Simulation summary

crystal; space group; system; observed; method; remark; result
MnCoPd2Ni8; P-1, No. 2; (001) biaxial strain, ε = +1.6%; -; HSE06; doubtful; mean density of states in a window of roughly ±0.4 eV centred on EF 0.245 states/eV per atom
Nb4Mo8IrRh3; Cm, No. 8; (001) biaxial strain, ε = +3%; -; HSE06; -; "mean density of states in a window of roughly ±0.4 eV centred on EF 0.752 states/eV per atom; total energy per atom referenced to zero strain 44.36 meV/atom; mean biaxial stress (tension positive) 14.22 GPa"
Sc6P2SbAs3; Cm, No. 8; -; -; r2SCAN+D3(BJ)-ATM; -; mean density of states in a window of roughly ±0.4 eV centred on EF 0.150 states/eV per atom
Al3In3P2N3Sb; Pmm2, No. 25; -; -; LAK; -; mean density of states in a window of roughly ±0.4 eV centred on EF 0.206 states/eV per atom
Sn3Bi2Se3Te3; C2/m, No. 12; (010) biaxial strain, ε = +1%; -; r²SCAN; -; "mean density of states in a window of roughly ±0.4 eV centred on EF 0.277 states/eV per atom; total energy per atom referenced to zero strain 2.038 meV/atom; mean biaxial stress (tension positive) 1.048 GPa"
MnGeN2; R-3m, No. 166; -; MnGeN2 (phase not stated): ordered moment = 4.8 μB (for Mn, 4.2 K); MN15-L; not the ground state; "mean density of states in a window of roughly ±0.4 eV centred on EF 0.223 states/eV per atom; maximum spin magnetic moment on a single atom 3.533 μB"
Mo2IrNiSi2; F-43m, No. 216; -; -; AM05; -; mean density of states in a window of roughly ±0.4 eV centred on EF 0.959 states/eV per atom
Cu4AlInS6; Cm, No. 8; uniaxially strained by -2% along [001]; -; LDA; -; mean density of states in a window of roughly ±0.4 eV centred on EF 0.498 states/eV per atom
MnIr3; I4/mmm, No. 139; parallel magnetic moments; -; WC; -; "mean density of states in a window of roughly ±0.4 eV centred on EF 0.979 states/eV per atom; spin polarization around the Fermi energy 16.67 %; maximum spin magnetic moment on a single atom 2.228 μB"
GaAl5N5Sb; P3m1, No. 156; (0001) biaxial strain, ε = +0.75%; -; BEEF-vdW; -; mean density of states in a window of roughly ±0.4 eV centred on EF 0.098 states/eV per atom
NbWMn2; Fm-3m; -; -; EV93; -; mean density of states in a window of roughly ±0.4 eV centred on EF 1.087 states/eV per atom
In2Al4N3As3; P3m1, No. 156; under +1.5% shear between [0001] and [1-100]; -; rMS-RPBEl; -; mean density of states in a window of roughly ±0.4 eV centred on EF 0.081 states/eV per atom
Ag2Te2O7; Imma, No. 74; -; -; MS-PBEl; doubtful: the average over energy may be far from the value at the Fermi level itself, and can even change the other way; mean density of states in a window of roughly ±0.4 eV centred on EF 0.320 states/eV per atom
Ir2HgGa; Fm-3m; -; -; LDA; doubtful; mean density of states in a window of roughly ±0.4 eV centred on EF 0.438 states/eV per atom
WCr2PtC; P4/mmm, No. 123; (001) biaxial strain, ε = +1%; -; LDA; -; "mean density of states in a window of roughly ±0.4 eV centred on EF 0.986 states/eV per atom; maximum spin magnetic moment on a single atom 1.123 μB"
In8Ge3; C2/m, No. 12; (001) biaxial strain, ε = +3.6%; -; BEEF-vdW; doubtful; mean density of states in a window of roughly ±0.4 eV centred on EF 0.454 states/eV per atom
Ti3Ag3Au; Cmmm, No. 65; -; -; MS-B86bl; -; "mean density of states in a window of roughly ±0.4 eV centred on EF 0.520 states/eV per atom; spin polarization around the Fermi energy 9.23 %; maximum spin magnetic moment on a single atom 0.621 μB"
Mo2Pt2Se5Te3; P3m1, No. 156; -; -; rVV10; doubtful: the average over energy may be far from the value at the Fermi level itself, and can even change the other way; mean density of states in a window of roughly ±0.4 eV centred on EF 0.590 states/eV per atom
TaNb2Si6; P1, No. 1; -; -; r²SCAN; -; "mean density of states in a window of roughly ±0.4 eV centred on EF 0.296 states/eV per atom; energy relative to the C222 ordering 0.065 meV/atom"
Nb3VTe8; P-6m2; -; -; r2SCAN+rVV10; -; "mean density of states in a window of roughly ±0.4 eV centred on EF 0.460 states/eV per atom; spin polarization around the Fermi energy -6.82 %; maximum spin magnetic moment on a single atom 1.487 μB"
TaTiNbW4Cr; R-3m, No. 166; ordered R-3m structure with 100% unlike-atom pairs; -; OFR2; -; mean density of states in a window of roughly ±0.4 eV centred on EF 0.880 states/eV per atom
W3MoCu2Co10; P4/mmm, No. 123; under 7.5 GPa; -; r²SCAN; -; "mean density of states in a window of roughly ±0.4 eV centred on EF 0.687 states/eV per atom; spin polarization around the Fermi energy -21.02 %"
Bi2Ir2O7; Fd-3m, No. 227; uniaxially strained by -1.6% along [111]; -; GGA-PBEsol; -; "mean density of states in a window of roughly ±0.4 eV centred on EF 0.337 states/eV per atom; total energy per atom referenced to zero strain 2.425 meV/atom; uniaxial stress (+ tensile, − compressive) -3.861 GPa"
Fe5CoZn2; Pbam, No. 55; -; -; LDA (VWN); -; "mean density of states in a window of roughly ±0.4 eV centred on EF 0.867 states/eV per atom; spin polarization around the Fermi energy -30.89 %; maximum spin magnetic moment on a single atom 2.488 μB"
Rh4NiPdZn6; I4/mmm; -; -; GGA-PBEsol; -; mean density of states in a window of roughly ±0.4 eV centred on EF 0.601 states/eV per atom
Sn5SSe5Te4; P3m1; -; -; r2SCAN+D3(BJ); -; mean density of states in a window of roughly ±0.4 eV centred on EF 0.233 states/eV per atom
Au9In3Bi2Sb; R3, No. 146; under 2 GPa; -; LDA; -; mean density of states in a window of roughly ±0.4 eV centred on EF 0.334 states/eV per atom
Sr2Ni2SnSi3; Cm, No. 8; -; -; GGA-PBEsol; -; mean density of states in a window of roughly ±0.4 eV centred on EF 0.449 states/eV per atom
VTeS; P2/m, No. 10; nonmagnetic calculation; -; rVV10; -; "mean density of states in a window of roughly ±0.4 eV centred on EF 0.737 states/eV per atom; energy relative to the ferromagnetically initialized configuration 22.04 meV per V atom"
ScAl5As5Se; P1, No. 1; -; -; HSE06; -; mean density of states in a window of roughly ±0.4 eV centred on EF 0.132 states/eV per atom
NbMoCo8Al2; P3m1, No. 156; -; -; LDA; -; "mean density of states in a window of roughly ±0.4 eV centred on EF 1.348 states/eV per atom; spin polarization around the Fermi energy -3.88 %; maximum spin magnetic moment on a single atom 0.427 μB"
Nb2MnIr3; Cmmm, No. 65; parallel magnetic moments; -; r²SCAN; -; "mean density of states in a window of roughly ±0.4 eV centred on EF 0.597 states/eV per atom; spin polarization around the Fermi energy -32.23 %; maximum spin magnetic moment on a single atom 3.311 μB"